Simulation summary

Crystal	Symmetry	Case	Method	Remark	Result
amorphous In-Ga-Zn-O (In:Ga:Zn = 1:1:2)	-	O atom (bonded to 1 In, 1 Ga and 1 Zn; 3.62 Å from the defect) at an O vacancy holding one H (charge -1; as H on metal; the missing O was bonded to 2 Ga and 1 Zn; nearest metals In at 1.8 Å, Zn at 2.1 Å, Ga at 2.7 Å, In at 3.0 Å and Ga at 3.1 Å)	DFT (r2SCAN)	not checked against measurements; a learned potential made the glass; it may ionize in a larger cell; metals trap two of the electrons, and in HSE06 such forms are almost never as stable as charge +1; without the cell's charged background, about 0.2 eV higher per unit of positive charge; with the core hole its sign may differ	initial-state O 1s core-level binding energy shift relative to the O average in the defect-free film -0.90 eV; initial-state oxygen 1s core-electron binding energy minus that of the same atom without the defect -0.20 eV
gas-phase reaction SiMe3Et → SiMe3 + Et	-	-	PBE0-D3(BJ)	-	Si-C internuclear distance to the outgoing ligand in the undissociated reactant 1.883 Å; Wiberg-Mayer bond order to the leaving group (total) 0.88; relaxed force constant of the cleaved bond, before cleavage 275 N/m; net charge on the dissociating ligand in the undissociated reactant from Bader analysis -0.70 e; vertical electronic dissociation energy (unrelaxed fragments) 403 kJ/mol
HfZrO4	Pc	Cu on Hf's site, polar orthorhombic phase, Hf and Zr in alternate (001) planes, charge -3, atom: O with 2 Zr at 2.05 to 2.17 Å and 1 Hf at 2.07 Å, 3.1 Å from the defect	HSE06 ΔSCF on r2SCAN geometries	such values missed their lab check	O 1s binding energy shift with respect to the corresponding site in the pristine bulk -1.20 eV; O 1s core-level shift with respect to the site-averaged pristine bulk value -0.96 eV
reduced-density amorphous InGaZnO$_{4}$ (ρ = 4.75 g cm⁻³)	-	O atom (bonded to 2 In and 1 Ga; 2.99 Å from the defect) at interstitial H (charge -1; as a hydroxyl; nearest metals Ga at 2.3 Å, In at 2.6 Å, Zn at 3.0 Å, Ga at 3.1 Å and In at 3.1 Å)	DFT (r2SCAN)	such values missed their lab check; a learned potential made the glass; metals trap two of the electrons, and in HSE06 such forms are almost never as stable as charge +1	¹⁷O quadrupole coupling constant (C_Q) 5.17 MHz; η (EFG) 0.65
amorphous In-Ga-Zn-O (In:Ga:Zn = 5:1:6)	-	Ga atom (with a share of the trapped electrons; neighbours O at 1.85, 1.87 and 1.93 Å; nearest metal In at 2.70 Å; 1.64 Å from the defect) at an O vacancy (charge 0; the missing O was bonded to 2 In, 1 Ga and 1 Zn; nearest metals Ga at 1.6 Å, In at 1.8 Å, Zn at 2.3 Å, In at 2.7 Å and In at 3.5 Å)	DFT (r2SCAN)	not checked against measurements; a learned potential made the glass; with the core hole its sign may differ	initial-state Ga 1s core-level binding energy shift relative to the Ga average in the defect-free film 0.09 eV; initial-state gallium 1s core-electron binding energy minus that of the same atom without the defect 0.05 eV
zincblende Si$_{0.5}$Ge$_{0.5}$	-	V$_{\mathrm{Si}}$, an ordered alloy, charge +1, spin 1/2, about C3v symmetry, nucleus: Ge with 3 Si at 2.40 to 2.42 Å, 3.78 Å from the atom with the most spin, mean of 3 alike	r2SCAN on HSE06 geometries	sensitive to the k-mesh	local spin population from Voronoi analysis 0.046 electrons
cesium–osmium neutral-atom pair in isolation	-	lowest state found, head-on (180° c.m. scattering), c.m. energies	scalar-relativistic CCSD(T)	not checked against measurements; less sure, as one determinant describes the pair poorly	turning-point distance for a collision energy of 300 eV 1.025 Å
hexagonal wurtzite Zn$_{0.67}$Mg$_{0.33}$O having Li on 4.17% of its cation sites and compensating vacancies on 2.08% of its O sites	-	stress-free, Zn$_{30}$Mg$_{16}$Li$_{2}$O$_{47}$ SQS supercell, one configuration	r2SCAN+rVV10	-	average Born effective charge of Zn perpendicular to the c axis 1.98 e; mean c-axis Born effective charge of Zn 2.04 e; average Born effective charge of Mg perpendicular to the c axis 1.88 e; mean c-axis Born effective charge of Mg 1.94 e; average Born effective charge of Li perpendicular to the c axis 0.99 e; mean c-axis Born effective charge of Li 1.04 e
clean (0001) surface of ruthenium	-	(cyclopentadienyl)tris(dimethylamido)hafnium adsorbed on a full inhibitor layer of butanethiol (bound by BuSH → C4H9S* + ½ H2; 5.7 per nm²), less one molecule per cell,, surface cell area 1.57 nm²	optB88-vdW//r2SCAN+rVV10	not checked against measurements	adsorption energy of the intact molecule, negative when bound -0.93 eV
the reaction CH3CH(CH)NC(CH3)O* → CH3CH(C)NC(CH3)O* + H* on Co(0001)	-	-	harmonic transition-state theory on RPBE//rev-vdW-DF2	-	log₁₀ of the forward rate constant k$_{f}$ (s⁻¹) at 200 °C 8.8; log₁₀ of the forward rate constant k$_{f}$ (s⁻¹) at 300 °C 9.6; log₁₀ of the forward rate constant k$_{f}$ (s⁻¹) at 400 °C 10.2; log10 of the reverse rate coefficient in s⁻¹ per surface site at 300 °C, for unit coverages of the reacting species 8.1
aqueous cleavage of the Sn-O bond of Sn(CH3)(OH)2-OSn(OH)2CH3 (a cluster model of a tin-oxo resist) by HF2⁻	-	3 additional explicit water molecules, 1 M etchant, alternative to the lowest pathway found, incoming group binds to the metal first	ωB97M-V/C-PCM//B3LYP-D4	this method missed its lab check; the metal has fewer neighbors than in many solids, so may react far more easily than its film; the metal may hold too few waters; ωB97M-V's barriers on metals are below measured ones; forms with a further bridge, which can be much lower, were left out	Gibbs free energy of activation ΔG‡ at 25 °C for the greatest climb from the reactants or any previously reached minimum 38.6 kJ/mol
β-trisilicon tetranitride	-	Y$_{\mathrm{Si}}$, total spin moment of 1 μB in the -2 charge state and 0 μB in the -3 charge state, with a metastable structure in the -2 charge state	DFT (r2SCAN)	one charge is never the lowest (negative U); from an extrapolated curve; such barriers missed their lab check, and real ones can be far lower	classical hole trapping barrier from configuration-coordinate potential energy curves, defect charge -3 before capture 1.85 eV
(001)-oriented SrTiO$_{3}$/CaTiO$_{3}$ perovskite superlattice	-	1 and 1 cation planes in turn, stress-free, space group Pmc21, pseudocubic axes a ≤ b	DFT (LDA)	the same calculation in PBEsol on the r2SCAN+rVV10 structure missed its lab check	electronic contribution to the permittivity along a 6.25; high-frequency relative permittivity ε$_{∞}$ in the b direction 6.25; ε$_{∞}$ along c 6.28
gas-phase reaction VCl4 + NH3 → VCl3(NH2) + HCl	-	-	r2SCAN-D4//PBE0-D3(BJ)	not checked against measurements	ΔrH(298 K) 35.0 kJ/mol
bare Cu(111)	-	reaction [C4H9S]* + HfI4 → I* + [C4H9S]HfI3 at a full inhibitor layer of butanethiol (bound by BuSH → C4H9S* + ½ H2; 6.1 per nm²), 1.48 nm² cell	r2SCAN+rVV10	a surface atom is drawn up, over an unknown barrier; an inhibitor lifts off the surface, over an unknown barrier; includes a rearrangement of the surface	Hf–S distance between the reacting atoms in the transition state 2.39 Å; Hf–I distance between the reacting atoms in the transition state 3.63 Å; I–Cu distance between the reacting atoms in the transition state 2.76 Å
BaPd$_{2}$Sb$_{2}$	P4/nmm, No. 129	r2SCAN-optimized geometry	DFT (r2SCAN)	-	⟨v$_{F}$⟩ 5.84 ×10⁵ m/s
Cu3Au-type Ir$_{3}$Ta	-	-	r2SCAN + spin-orbit coupling	not checked against measurements	ρλ at constant λ 14.5 ×10⁻¹⁶ Ω m²
Mg$_{2}$Rh	I4/mmm, No. 139	-	r2SCAN + spin-orbit coupling	not checked against measurements	ballistic conductance per unit area across the (001) plane 0.640 ×10¹⁵ S/m²; ballistic conductance per unit area across the (100) plane 0.557 ×10¹⁵ S/m²; ballistic conductance per unit area across the (110) plane 0.489 ×10¹⁵ S/m²; ballistic conductance per unit area across the (101) plane 0.549 ×10¹⁵ S/m²; ballistic conductance per unit area across the (111) plane 0.509 ×10¹⁵ S/m²; direction-averaged specific Sharvin conductance 0.567 ×10¹⁵ S/m²
amorphous In-Ga-Zn-O (In:Ga:Zn = 3:1:1)	-	O atom (bonded to 3 In; 3.68 Å from the defect) at an O vacancy (charge +2; the missing O was bonded to 2 In and 1 Ga; nearest metals Ga at 1.9 Å, In at 2.2 Å, In at 2.2 Å, In at 3.4 Å and In at 3.8 Å)	DFT (r2SCAN)	not checked against measurements; a learned potential made the glass; includes a lasting rearrangement of the glass; without the cell's charged background, about 0.2 eV higher per unit of positive charge; with the core hole its sign may differ	initial-state O 1s core-level binding energy shift relative to the O average in the defect-free film -0.02 eV; initial-state oxygen 1s core-electron binding energy minus that of the same atom without the defect 0.00 eV
a-SiOC (9 at.% C, H-free, Si$_{42}$C$_{10}$O$_{64}$ supercell)	-	one NO molecule	PBE0-D3(BJ) on r2SCAN+rVV10 geometries	not checked against measurements; the glass is a bond-switching model; the search can miss sites where the gas takes an electron or reacts	E(host + gas) − E(host) − E(free gas) at the most stable site (median of 5 cells) -0.30 eV
amorphous La2Si2O7	-	reaction Si-O + H2O → Si-OH + H-O of one molecule with one Si-O bond, mean over 3 typical bonds	PBE0-D3(BJ) on r2SCAN+rVV10 geometries	barely checked against measurements; a learned potential made the glass; probably about 0.2 eV too low, to judge by coupled cluster on molecules; the search is unsure in glasses with a metal; at some sites the attacked bond doesn't fully break; a higher saddle may lie on the way; at some sites a higher saddle may lie on the way; at some sites it includes the molecule's move from another atom, where it may react more easily	reaction barrier measured from the molecule's most stable state beside the bond 1.42 eV
an isolated pair of neutral He and Sc atoms	-	lowest electronic state found, relative to the separate atoms	scalar-relativistic Hartree-Fock	not checked against measurements	interaction energy at a separation of 0.25 Å 703.2 eV; interaction energy at a separation of 0.3 Å 482.3 eV; interaction energy at a separation of 0.35 Å 338.3 eV; interaction energy at a separation of 0.4 Å 242.5 eV; interaction energy at a separation of 0.45 Å 177.8 eV; interaction energy at a separation of 0.5 Å 133.5 eV
the aqueous oxidation of the Ge-Ge bond of GeH(GeH3)(SiH3)-GeH3 (a cluster model of SiGe) by peracetic acid	-	3 further explicit waters, etchant at 1 mol/L, one-step oxidation	PBE0-D3(BJ)/SMD//B3LYP-D4	this method missed its lab check	ΔG$_{RC}$ relative to isolated reactants (T = 25 °C) 21.0 kJ/mol; Gibbs energy of the transition state relative to the separated reactants (2 Ge-O bonds form, Ge-Ge breaks and O-O breaks, 25 °C) 133.3 kJ/mol; relative Gibbs energy of the post-reaction complex (25 °C, separated reactants as zero) -306.2 kJ/mol
diamond cubic Si	Fd-3m	Sc on Si's site, net spin 1 μB at charge 0 and 0 μB at charge -1	DFT (r2SCAN)	such values missed their lab check	effective harmonic phonon energy of the q = 0 potential energy curve in the 0/-1 configuration coordinate diagram 12 meV; E$_{rel}$ (q = -1, from the q = 0 geometry) 0.18 eV; Huang–Rhys factor on the q = -1 potential energy surface, starting from the q = 0 structure 13; effective harmonic phonon energy of the q = -1 potential energy curve in the 0/-1 configuration coordinate diagram 14 meV; 0 K emission peak width (FWHM) for capture of a CBM electron by the 0 charge state 0.08 eV
cleavage of the Y–O bond by HF in water for the Y(OH)F(H$_{2}$O)-OY(OH)$_{2}$(H$_{2}$O) cluster model of Y$_{2}$O$_{3}$	-	3 extra explicit H2O, [etchant] = 1 M, incoming ligand coordinates to the metal first	ωB97M-V/SMD//B3LYP-D4	this method missed its lab check; includes the metal's uptake of water; the metal may hold too few waters; forms with a further bridge, which can be much lower, were left out	ΔE$_{elec}$ of the reactant complex vs. separated reactants -187.1 kJ/mol; electronic energy of the first saddle point (Y–F bond formation) measured from the separated reactants -150.8 kJ/mol; electronic energy of the first intermediate (bond intact, new non-water ligand on the metal) relative to the separated reactants -207.4 kJ/mol; electronic energy of TS2 (2 H transfers) relative to the separated reactants -153.9 kJ/mol; ΔE$_{el}$ of INT2 vs. separated reactants (scissile bond intact, new non-aqua ligand on the metal) -163.4 kJ/mol; electronic energy of the yttrium–oxygen bond cleavage transition state (TS3) referenced to the infinitely separated reactants -158.3 kJ/mol
splitting of surface-bound CH$_{2}$NH$_{2}$ into surface-bound CH$_{2}$ and NH$_{2}$ on the Si-terminated (210) face of TiSi (b shortest, a longest)	-	-	RPBE//rev-vdW-DF2	not checked against measurements	reaction energy relative to isolated adsorbed species, without coadsorbate interactions -0.52 eV
amorphous In-Ga-Zn-O (In:Ga:Zn = 1:3:2)	-	O atom (bonded to 2 Ga and 1 Zn; 3.51 Å from the defect) at an O vacancy holding one H (charge -1; as H on metal; the missing O was bonded to 3 Ga; nearest metals Ga at 1.6 Å, Ga at 1.8 Å, Ga at 2.1 Å, Ga at 3.4 Å and Ga at 3.6 Å)	DFT (r2SCAN)	not checked against measurements; a learned potential made the glass; metals trap two of the electrons, and in HSE06 such forms are almost never as stable as charge +1; without the cell's charged background, about 0.2 eV higher per unit of positive charge; with the core hole its sign may differ	initial-state O 1s core-level binding energy shift relative to the O average in the defect-free film -0.20 eV; initial-state oxygen 1s core-electron binding energy minus that of the same atom without the defect 0.07 eV
reaction Ni(CH3CH(CH2)CH3)Cl* + H* → NiCl* + CH3CH(CH3)CH3* on Al/Ni-terminated NiAl(110)	-	-	harmonic transition-state theory on rev-vdW-DF2	this method missed its lab check on barriers	common logarithm of the rate constant of the forward reaction in s⁻¹ per site, at 200 °C and unit coverages 8.6; common logarithm of the rate constant of the forward reaction in s⁻¹ per site, at 300 °C and unit coverages 9.4; common logarithm of the rate constant of the forward reaction in s⁻¹ per site, at 400 °C and unit coverages 9.9; log10 of the reverse rate coefficient in s⁻¹ per surface site at 300 °C, for unit coverages of the reacting species 7.4
hydroxylated monoclinic HfO2(-111), with 2.3 terminal OH and 2.3 bridging OH per nm²	-	C atom (bonded to 2 H, O and C) of intact adsorbed SiMe3(OEt), coverage 0.76 per nm²	r2SCAN ΔSCF on r2SCAN+rVV10 geometries	its lab check passed, but had no case like this	C 1s XPS binding energy referred to the vacuum level of the surface before adsorption and calibrated to a single measured peak 291.65 eV
molybdenum–thallium neutral-atom pair in isolation	-	lowest-energy state found, with respect to the isolated atoms	scalar-relativistic r2SCAN	not checked against measurements	interaction energy at a separation of 0.4 Å 7772.6 eV; interaction energy at a separation of 0.45 Å 5424.6 eV; interaction energy at a separation of 0.5 Å 3880.4 eV; interaction energy at a separation of 0.6 Å 2138.7 eV; interaction energy at a separation of 0.7 Å 1248.8 eV; interaction energy at a separation of 0.8 Å 742.6 eV
amorphous In-Zn-O with In:Zn = 1:5	-	O atom (bonded to 4 Zn; 3.27 Å from the defect) at interstitial H (charge -1; as H on metal; nearest metals Zn at 1.6 Å, In at 2.1 Å, Zn at 2.6 Å, Zn at 3.2 Å and Zn at 3.2 Å)	DFT (r2SCAN)	not checked against measurements; a learned potential made the glass; usually not the lowest form at this charge; without the cell's charged background, about 0.2 eV higher per unit of positive charge; with the core hole its sign may differ	initial-state O 1s core-level binding energy shift relative to the O average in the defect-free film 0.16 eV; initial-state oxygen 1s core-electron binding energy minus that of the same atom without the defect -0.17 eV
gas-phase dissociative ionization e⁻ + Ni(C2Me2)(CO)3 → Ni(CO)3 + MeC≡CMe⁺ + 2 e⁻	-	C2Me2: 2-butyne	r2SCAN-D4//ωB97X-D3(BJ)	not checked against measurements; the double hybrid and the other functionals disagree	thermochemical threshold E$_{th}$(0 K) 9.77 eV